{"formula": "amorphous Ta60Nb30Y10 oxide", "xc": "r2SCAN+rVV10", "remark": "a learned potential made the glass; this method failed its lab check; its conductivities tend to be low", "Allen-Feldman thermal conductivity (100 K) [W/(m K)]": 0.351, "Allen-Feldman thermal conductivity (150 K) [W/(m K)]": 0.472, "Allen-Feldman thermal conductivity (200 K) [W/(m K)]": 0.558, "Allen-Feldman thermal conductivity (250 K) [W/(m K)]": 0.620, "Allen-Feldman thermal conductivity (400 K) [W/(m K)]": 0.727, "Allen-Feldman thermal conductivity (500 K) [W/(m K)]": 0.762}
{"formula": "amorphous Hf70Zr19Nb11 oxide", "xc": "r2SCAN+rVV10", "remark": "a learned potential made the glass; this method failed its lab check; its conductivities tend to be low", "Allen-Feldman thermal conductivity (600 K) [W/(m K)]": 1.06}
{"formula": "a-(Ta2O5)0.486(Nb2O5)0.383(GeO2)0.131", "xc": "r2SCAN+rVV10", "remark": "a learned potential made the glass; this method failed its lab check; its conductivities tend to be low", "Allen-Feldman thermal conductivity (100 K) [W/(m K)]": 0.359, "Allen-Feldman thermal conductivity (150 K) [W/(m K)]": 0.479, "Allen-Feldman thermal conductivity (200 K) [W/(m K)]": 0.562, "Allen-Feldman thermal conductivity (250 K) [W/(m K)]": 0.623, "Allen-Feldman thermal conductivity (400 K) [W/(m K)]": 0.727, "Allen-Feldman thermal conductivity (500 K) [W/(m K)]": 0.762}
{"formula": "amorphous As20Sb11Te69", "xc": "r2SCAN+rVV10", "remark": "a learned potential made the glass; this method failed its lab check; its conductivities tend to be low", "Allen-Feldman thermal conductivity (600 K) [W/(m K)]": 0.141}
{"formula": "amorphous Si77K23 oxide", "xc": "r2SCAN+rVV10", "remark": "a learned potential made the glass; this method failed its lab check; its conductivities tend to be low", "Allen-Feldman thermal conductivity (600 K) [W/(m K)]": 0.854}
{"formula": "a-Ga2O3–In2O3–ZnO (46.7 mol% Ga2O3, 40.2 mol% In2O3, 13.1 mol% ZnO)", "xc": "r2SCAN+rVV10", "remark": "a learned potential made the glass; this method failed its lab check; its conductivities tend to be low", "Allen-Feldman thermal conductivity (100 K) [W/(m K)]": 0.448, "Allen-Feldman thermal conductivity (150 K) [W/(m K)]": 0.584, "Allen-Feldman thermal conductivity (200 K) [W/(m K)]": 0.677, "Allen-Feldman thermal conductivity (250 K) [W/(m K)]": 0.741, "Allen-Feldman thermal conductivity (400 K) [W/(m K)]": 0.840, "Allen-Feldman thermal conductivity (500 K) [W/(m K)]": 0.870}
{"formula": "a-(ZrO2)0.641(Bi2O3)0.105(TiO2)0.177(HfO2)0.077", "xc": "r2SCAN+rVV10", "remark": "a learned potential made the glass; this method failed its lab check; its conductivities tend to be low", "Allen-Feldman thermal conductivity (100 K) [W/(m K)]": 0.404, "Allen-Feldman thermal conductivity (150 K) [W/(m K)]": 0.582, "Allen-Feldman thermal conductivity (200 K) [W/(m K)]": 0.712, "Allen-Feldman thermal conductivity (250 K) [W/(m K)]": 0.802, "Allen-Feldman thermal conductivity (400 K) [W/(m K)]": 0.945, "Allen-Feldman thermal conductivity (500 K) [W/(m K)]": 0.988}
{"formula": "a-(SiO2)0.635(Na2O)0.176(ZrO2)0.188", "xc": "r2SCAN+rVV10", "remark": "a learned potential made the glass; this method failed its lab check; its conductivities tend to be low", "Allen-Feldman thermal conductivity (100 K) [W/(m K)]": 0.394, "Allen-Feldman thermal conductivity (150 K) [W/(m K)]": 0.519, "Allen-Feldman thermal conductivity (200 K) [W/(m K)]": 0.600, "Allen-Feldman thermal conductivity (250 K) [W/(m K)]": 0.656, "Allen-Feldman thermal conductivity (400 K) [W/(m K)]": 0.755, "Allen-Feldman thermal conductivity (500 K) [W/(m K)]": 0.792}
{"formula": "a-(Ta2O5)0.385(TiO2)0.462(Nb2O5)0.154", "xc": "r2SCAN+rVV10", "remark": "a learned potential made the glass; this method failed its lab check; its conductivities tend to be low", "Allen-Feldman thermal conductivity (600 K) [W/(m K)]": 0.882}
{"formula": "a-Si0.78Zr0.22O1.24N0.51", "xc": "r2SCAN+rVV10", "remark": "a learned potential made the glass; this method failed its lab check; its conductivities tend to be low", "Allen-Feldman thermal conductivity (600 K) [W/(m K)]": 1.09}
{"formula": "amorphous Ge43Si17Se40", "xc": "r2SCAN+rVV10", "remark": "a learned potential made the glass; this method failed its lab check; its conductivities tend to be low", "Allen-Feldman thermal conductivity (100 K) [W/(m K)]": 0.195, "Allen-Feldman thermal conductivity (150 K) [W/(m K)]": 0.212, "Allen-Feldman thermal conductivity (200 K) [W/(m K)]": 0.220, "Allen-Feldman thermal conductivity (250 K) [W/(m K)]": 0.224, "Allen-Feldman thermal conductivity (400 K) [W/(m K)]": 0.228, "Allen-Feldman thermal conductivity (500 K) [W/(m K)]": 0.229}
{"formula": "a-B52C48 (at.%, 2.981 g/cc)", "xc": "r2SCAN+rVV10", "remark": "a learned potential made the glass; the glass is under strong stress; this method failed its lab check; its conductivities tend to be low", "Allen-Feldman thermal conductivity (600 K) [W/(m K)]": 3.00}